Crystal & Case & Method & Remark & Estimated outward translational kinetic energy of emitted GeCl far from the surface, given a recoil of 8.153 eV [eV] & Estimated outward translational kinetic energy of emitted GeCl far from the surface, given a recoil of 8.602 eV [eV] & Estimated outward translational kinetic energy of emitted GeCl2 far from the surface, given a recoil of 10.68 eV [eV] \\
\hline
Cl/Si0.5Ge0.5(100)-(2×1) at a coverage of 1 Cl per dimer atom & recoil ejection of GeCl from the surface, kick 50° from the outward normal at a random open azimuth to the group GeCl as a whole, which has 2 Ge-Ge and 1 Ge-Si bonds to the surface and whose Ge lies 2.05 Å below the highest atom, 1.22 nm² cell at 0 K & r2SCAN molecular dynamics & not checked against measurements & 0.09 & 0.23 & 0.32 \\